compound	symmetry	system	functional	E(ε) − E(0) [meV/atom]	stress along the uniaxial loading direction (positive for tension) [GPa]
IrSi<sub>2</sub>	Fm-3m	[001] axis strained uniaxially by +1.2%	PET-OMAD-S (machine-learned potential)	0.537	0.810